Computed values

Al$_7$InN$_8$ [No. 8], Fe$_{In}$, alloy with ordered site occupancies by DD-RSH-CAM (remark: less sure for a partly filled d or f shell; this method missed its lab check) -> ε(+/0) − E$_v$ 0.45 eV, E$_c$ − ε(+/0) 4.78 eV, ε(0/−) − E$_v$ 4.13 eV, E$_c$ − ε(0/−) 1.10 eV
bare Cu(111), H2 adsorbed on a full inhibitor layer of pyrrole (bound by pyrrole → C4H4N* + ½ H2; 4.0 per nm²), 1.48 nm² cell by r²SCAN+rVV10 (remark: this method missed its lab check on layers' densities and losses) -> energy of molecular adsorption, with negative values meaning bound -0.06 eV
clean α-Al$_2$O$_3$(0001), surface O atom (bonded to 3 Al, and to Mo of the adsorbate; level with the adsorbate-free surface's top heavy atom; one of 2 alike) beside reacted MoF6 (split into F4Mo (on Al and O) and 2 × F (on Al)), adsorbate coverage of 0.73 per nm² by HSE06 ΔSCF on r²SCAN+rVV10 geometries (remark: its lab check passed, but had no case like this; other products may be lower) -> O 1s core-level binding energy (CLBE, from the surface's pre-adsorption vacuum level, aligned to one measured peak) 536.36 eV, E$_B$(O 1s) − E$_B$(substrate O 1s) 1.13 eV
Ti on Hf's site in free-standing monolayer 1T-HfSe2 by HSE (remark: such sites, shapes and spins missed their lab check) -> total spin magnetisation (q = +2) 0.0 μ_B, distance from Ti to the nearest Se atom, charge state q = +2 2.39 Å, Bader charge of the Ti atom in charge state +2 1.74 e, total spin magnetisation (q = 0) 0.0 μ_B, distance from Ti to the nearest Se atom, charge state q = 0 2.58 Å, Bader charge of the Ti atom in charge state 0 1.82 e
YF$_3$(010) slab, reaction Y(C2H5)* + F* + C2H6(g) → Y(C2H5)2* + HF(g) at a top Y atom (originally bonded to 8 F), surface unit cell of 1.66 nm² by r²SCAN+rVV10 (remark: not checked against measurements) -> ΔE$_{uptake}$ of the ligand 3.04 eV
short-circuited HfN(111)/wz-Al$_{0.67}$Sc$_{0.33}$N(0001)/HfN(111) heterostructure with each electrode terminated by its N plane, ferroelectric: 8 cation layers, single domain, ordering: zigzag minority-cation chains, electrodes: rock-salt HfN strained to the ferroelectric, interfaces: abrupt by TASK on r²SCAN+rVV10 geometries (remark: the same calculation in HSE06 missed its lab check; an electrode reconstructed) -> n-type Schottky barrier with polarisation pointing away from the interface 2.31 eV, n-type Schottky barrier with polarisation pointing towards the interface 1.39 eV, p-type SBH (polarization away from the interface) 1.46 eV, Schottky barrier for holes Φ$_{Bp}$ (P toward the contact) 2.38 eV
gas-phase dissociative ionization e⁻ + MgEt(OH) → MgEt⁺ + OH + 2 e⁻ by B2GP-PLYP-D3(BJ)//ωB97X-D3(BJ) (remark: not checked against measurements) -> thermochemical threshold at 0 K 11.08 eV
amorphous Ga-Zn oxide (Ga:Zn = 1:1), O atom (bonded to 2 Ga and 1 Zn; 2.51 Å from the defect) at an O vacancy (charge 0; the missing O was bonded to 2 Ga and 2 Zn; nearest metals Ga at 1.4 Å, Ga at 1.6 Å, Zn at 2.3 Å, Zn at 2.8 Å and Zn at 2.9 Å) by HSE06 on r²SCAN geometries (remark: such values missed their lab check; a learned potential made the glass) -> nuclear quadrupole coupling constant C_Q of ¹⁷O 5.48 MHz
CH3C(C)CH2 adsorbed on Al-terminated RuAl(100) by rev-vdW-DF2 -> minimum adsorbate–surface C–Al distance 1.93 Å, minimum adsorbate–surface C–Ru distance 2.27 Å, length of the longest C-C bond within the adsorbed species 1.51 Å, r$_{max}$(C–H), adsorbate-internal bonds 1.11 Å
wolfram (W) [No. 229], vacancy-trapped hydrogen, nearest neighbors of H: 5 W by r²SCAN+rVV10 on rescaled r²SCAN geometries (remark: it has a very soft mode at the vacancy, so its vibrations are rough) -> H–vacancy binding energy (relative to interstitial H, positive for attraction, with r2SCAN ZPE correction) 1.45 eV
wurtzite ZnO(0001) film sandwiched between two Au(111) electrodes under short-circuit boundary conditions, monodomain ferroelectric 8 cation layers thick, fcc Au strained to be commensurate with it, sharp interfaces, layers indexed from the interface where P points into the film by r²SCAN+rVV10 (remark: not checked against measurements; an electrode reconstructed) -> DOS(E$_F$) of cation plane 7 0.0033 per eV per cation, DOS(E$_F$) of cation plane 8 0.025 per eV per cation
pair of neutral Li and Cd atoms in vacuum, vs. E$_{cm}$, classical scattering on the repulsive part of V(r), lowest state found by scalar-relativistic Hartree-Fock (remark: not checked against measurements) -> momentum-transfer cross section at 100 eV 2.15 Å², momentum-transfer cross section at 300 eV 1.10 Å², momentum-transfer cross section at 1000 eV 0.464 Å², momentum-transfer cross section at 3000 eV 0.186 Å²
gas-phase reaction HfCl4 + Si(OH)(OSiH3)3 → Hf(OSi(OSiH3)3)Cl3 + HCl, second reactant: a molecular model of a lone silanol; surface modeled: silica by transition-state theory with Eckart tunneling on PBE0-D3(BJ)//ωB97X-D3(BJ) (remark: not checked against measurements; another of the model's groups binds in the highest saddle, which may lie too low; overstated, as the saddle lies below the reactants) -> log10 of the high-pressure-limit rate constant (cm³ molecule⁻¹ s⁻¹) at 100 °C -14.3, log10 of the high-pressure-limit rate constant (cm³ molecule⁻¹ s⁻¹) at 200 °C -14.9, log10 of the high-pressure-limit rate constant (cm³ molecule⁻¹ s⁻¹) at 300 °C -15.2, log10 of the high-pressure-limit rate constant (cm³ molecule⁻¹ s⁻¹) at 400 °C -15.4
reaction of adsorbed NbI$_2$ with adsorbed H to form adsorbed NbI and adsorbed HI on the Si-terminated (10$\bar{1}$2) facet of NbSi$_2$ by harmonic transition-state theory on rev-vdW-DF2 (remark: this method missed its lab check on barriers; the surface itself rearranges; a lower path, on which other bonds change too, may exist) -> log10 of the forward rate constant in s⁻¹ at 200 °C, per site at unit coverages -12.7, log10 of the forward rate constant in s⁻¹ at 300 °C, per site at unit coverages -8.1, log10 of the forward rate constant in s⁻¹ at 400 °C, per site at unit coverages -4.8, log10 of the reverse rate coefficient in s⁻¹ per surface site at 300 °C, for unit coverages of the reacting species 7.6
CH$_2$CCHCCH$_2$_ads on molybdenum (111) by rev-vdW-DF2 -> Bader charge on the adsorbate (net) -1.67 e, adsorption-induced work function change at a coverage of one adsorbate per 1.2 nm² -0.21 eV, harmonic ν$_{max}$ of the adsorbate 3014 1/cm
the aqueous cleavage of the Si-F bond of Si(OH)3-F by water (helped by H3PO4), 3 further explicit waters, etchant at 1 mol/L, associative path by LC-ωPBE-D3(BJ)/SMD//B3LYP-D4 (remark: this method missed its lab check; the change with temperature is unreliable) -> log10 of the Eyring rate constant per bond (s⁻¹) at 80 °C and 1 M etchant 0.2, log10 of the Eyring rate constant per bond (s⁻¹) at 160 °C and 1 M etchant 0.5
pair of neutral Ne and Br atoms in vacuum, lowest electronic state found, relative to the separated-atom limit by scalar-relativistic ωB97M-V (remark: not checked against measurements) -> potential energy of interaction with the atoms 0.15 Å apart 11566.0 eV, potential energy of interaction with the atoms 0.2 Å apart 6735.7 eV, potential energy of interaction with the atoms 0.25 Å apart 4285.9 eV, potential energy of interaction with the atoms 0.3 Å apart 2816.3 eV, potential energy of interaction with the atoms 0.35 Å apart 1914.5 eV, potential energy of interaction with the atoms 0.4 Å apart 1344.0 eV
gas-phase dissociation Ir(allyl)(CO) → Ir(allyl) + CO by CCSD(T)//ωB97X-D3(BJ) (remark: not checked against measurements) -> BDE at 0 K 2.45 eV
monoclinic HfO2 [P21/c], Os on Hf's site, in its lowest form at each charge by HSE (remark: the supercell may bias an open shell's anisotropy; not checked against measurements) -> (+1/0) charge transition level above the VBM at -1.5% hydrostatic volume change 2.672 eV, (+1/0) charge transition level above the VBM at +1.5% hydrostatic volume change 2.668 eV, CTL (+1/0) referenced to the valence band edge, -2% in-plane biaxial strain on (001) 2.800 eV, CTL (+1/0) referenced to the valence band edge, +2% in-plane biaxial strain on (001) 2.593 eV, Fermi level above E$_V$ at which the stable charge state changes between +1 and 0, at -1% strain under uniaxial stress along [100] 2.696 eV, Fermi level above E$_V$ at which the stable charge state changes between +1 and 0, at +1% strain under uniaxial stress along [100] 2.621 eV
the gas-phase dissociative electron attachment e⁻ + Ru(MeCp) → Ru + MeCp⁻ by ωB97M-V//ωB97X-D3(BJ) (remark: not checked against measurements; an atom's spin-orbit lowering may be too small) -> thermochemical threshold at 0 K 1.65 eV
amorphous InGaZnO$_4$ cooled from the melt at 3 K/ps, Ga atom (bonded to 4 O; 3.22 Å from the defect) at interstitial H (charge +1; as a hydroxyl; nearest metals Zn at 2.5 Å, In at 2.6 Å, Ga at 2.9 Å, Zn at 2.9 Å and Zn at 3.1 Å) by HSE06 on r²SCAN geometries (remark: such values missed their lab check; a learned potential made the glass; includes a lasting rearrangement of the glass) -> C_Q(⁷¹Ga) -13.9 MHz
gaseous Fe(CO)3(CNMe)⁻, doublet, anion of: tricarbonyl(methyl isocyanide)iron by ωB97X-D3(BJ) -> ZPE 1.951 eV
CHCHCHC(CH)CHC adsorbed on Ru(0001) precovered with 3.9 O per nm², 1.02 nm² cell by rev-vdW-DF2 (remark: the layer rearranges into a higher form than its reference, and a lower one may exist) -> minimum adsorbate–surface C–Ru distance 1.99 Å, length of the longest C-C bond within the adsorbed species 1.50 Å
hydroxylated α-cristobalite SiO$_2$(101) with 4.9 single silanols per nm², reaction O-Hf(MeCp)2(OMe)* + H2O + H2O → O-Hf(MeCp)2(OH)* + MeOH + H2O (co-reactant's ligand exchange; following O-H* + Hf(MeCp)2Me(OMe) → O-Hf(MeCp)2(OMe)* + CH4; the grafted Hf is bonded to one O of the surface), surface cell area 1.63 nm² by r²SCAN+rVV10 -> QTAIM (Bader) charge of the reacting Hf atom at the transition state 2.43 e
gas-phase reaction SnF4(thf) → SnF4 + THF, thf: tetrahydrofuran by PBE0-D3(BJ) -> d(Sn-O) to the leaving ligand in the reactant 2.203 Å, total Wiberg-Mayer bond index to the leaving ligand 0.32, relaxed bond stiffness (inverse compliance) of the bond being cleaved 99 N/m, QTAIM charge of the leaving ligand in the reactant 0.12 e, D$_e$ to unrelaxed fragments 142 kJ mol⁻¹
oxidative addition step Ir(acac)(CO)$_2$ (g) + CH$_4$ (g) → IrH(acac)(CH$_3$)(CO)$_2$ (g), acac: acetylacetonate by ωB97X-D3(BJ) -> activation entropy at 298 K and 1 bar relative to the separated reactants on the singlet surface -117.8 J/(mol K), ΔZPE‡ (singlet, relative to separated reactants) -5.1 kJ mol⁻¹
AlN in the flat-layer P6_3/mmc-type hexagonal structure (planarity imposed), 6.25% of cation sites occupied by B, stress-free, Al$_{45}$B$_3$N$_{48}$ SQS supercell, one configuration by r²SCAN+rVV10 (remark: not checked against measurements) -> energy referenced to the wurtzite polymorph 264.8 meV per formula unit
pair of neutral Mg and Cl atoms in vacuum, lowest electronic state found, relative to the separated-atom limit by scalar-relativistic LDA (remark: not checked against measurements) -> potential energy of interaction with the atoms 0.4 Å apart 988.5 eV, potential energy of interaction with the atoms 0.45 Å apart 748.4 eV, potential energy of interaction with the atoms 0.5 Å apart 553.5 eV, potential energy of interaction with the atoms 0.6 Å apart 311.4 eV, potential energy of interaction with the atoms 0.7 Å apart 186.5 eV, potential energy of interaction with the atoms 0.8 Å apart 118.5 eV
In-Ga-Zn oxide (amorphous, 5:1:3 metal atomic ratio), In atom (bonded to 6 O; 2.96 Å from the defect) at interstitial H (charge -1; as a hydroxyl; nearest metals Zn at 2.6 Å, In at 2.6 Å, Zn at 3.0 Å, In at 3.0 Å and In at 3.2 Å) by r²SCAN (remark: not checked against measurements; a learned potential made the glass; it may ionize in a larger cell; metals trap two of the electrons, and in HSE06 such forms are almost never as stable as charge +1; includes a lasting rearrangement of the glass; without the cell's charged background, about 0.2 eV higher per unit of positive charge; with the core hole its sign may differ) -> In 1s XPS binding energy shift (initial-state approximation) referenced to the mean of all In sites in the defect-free film -0.16 eV, initial-state ΔBE(In 1s) vs. the same atom without the defect 0.20 eV
the gas-phase reaction Zn(OMe)2 + H2S → Zn(OMe)(SH) + MeOH by ωB97M-V//PBE0-D3(BJ) (remark: not checked against measurements; the reactants first form a complex; the barrier from the reactants' complex may be much higher) -> ΔH‡ (298 K), one step, relative to separated reactants -18.5 kJ mol⁻¹, one-step free-energy barrier at T = 298 K and p = 1 bar, measured from the isolated reactants 23 kJ mol⁻¹, one-step free-energy barrier at T = 500 K and p = 1 bar, measured from the isolated reactants 52 kJ mol⁻¹, one-step free-energy barrier at T = 700 K and p = 1 bar, measured from the isolated reactants 82 kJ mol⁻¹
CH$_3$Br* → CH$_3$* + Br* on the Si-terminated TaSi$_2$(10$\bar{1}$2) surface by RPBE//rev-vdW-DF2 -> transition-state level on the energy profile, with the gas-phase reactant as zero 1.22 eV
In-Ga-Zn oxide (amorphous, 5:1:6 metal atomic ratio), O atom (bonded to 4 In and 1 Ga; to 3 In and 1 Ga without the defect; 3.53 Å from the defect) at interstitial H (charge -1; as a hydroxyl; nearest metals Zn at 2.3 Å, In at 2.6 Å, In at 2.8 Å, Zn at 2.9 Å and In at 2.9 Å) by r²SCAN (remark: such values missed their lab check; a learned potential made the glass; it may ionize in a larger cell; metals trap two of the electrons, and in HSE06 such forms are almost never as stable as charge +1; the sign means little, as η is near 1) -> nuclear quadrupole coupling constant C_Q of ¹⁷O 2.82 MHz, electric field gradient asymmetry parameter 0.95